orthorhombic CaSc2O4 (100) deposited on chalcopyrite AgGaTe2 (103) by r2SCAN+rVV10 → interfacial work of separation 0.688 J m⁻², shortest film–substrate distance 1.88 Å, interface dipole -1.78 eV
rhombohedral CaC2S2O6F6 (calcium triflate) (space group R-3, rhombohedral) by r2SCAN+rVV10 → shear modulus G 6 GPa, E-modulus 15 GPa
orthorhombic PbZrO3 (100) deposited on palmierite-type Ba3V2O8 (01-12) by r2SCAN+rVV10 → interfacial work of separation 0.869 J m⁻², shortest film–substrate distance 2.16 Å, interface dipole 0.0245 eV
orthorhombic KCuO2 (110) deposited on cubic InP (110) by r2SCAN+rVV10 → interfacial work of separation 0.558 J m⁻², shortest film–substrate distance 2.25 Å, interface dipole -2.57 eV
cubic TiRu (100) deposited on wurtz-stannite Cu2CdSiS4 (010) by r2SCAN+rVV10 (remark: this method failed a lab check: work of separation) → interfacial work of separation 1.82 J m⁻²
fcc Al (100) deposited on A15 Nb3Te (100), fit 3 by r2SCAN+rVV10 → interfacial work of separation 3.39 J m⁻², shortest film–substrate distance 2.72 Å, contact potential Vc 0.562 eV
Re (0001)/MgF2 (110) (rutile structure) by r2SCAN+rVV10 → metal–substrate distance 2.26 Å
TiO2 (110) (P42/mnm) deposited on tetragonal GeO2 (100), fit 3 by r2SCAN+rVV10 → interfacial work of separation 0.311 J m⁻², shortest film–substrate distance 2.12 Å, interface dipole -0.815 eV
GaSe on HfNBr by r2SCAN+rVV10 with HSE06 band edges → barrier height for electrons going from the bottom layer to the top layer 0.671 eV
tetragonal Pb2ZrTiO6 (110) [perovskite (100)] deposited on trigonal Te (10-10) by r2SCAN+rVV10 → interfacial work of separation 0.451 J m⁻², shortest film–substrate distance 2.45 Å, interface dipole -0.0341 eV
rhombohedral LaAlO3 (11-20) deposited on orthorhombic MgTe2O5 (001) by r2SCAN+rVV10 → interfacial work of separation 0.384 J m⁻², shortest film–substrate distance 2.78 Å, interface dipole 0.880 eV
hexagonal Mg (10-11) deposited on bcc Cr (110), fit 2 by r2SCAN+rVV10 → interfacial work of separation 2.67 J m⁻², shortest film–substrate distance 2.64 Å, contact potential Vc -0.909 eV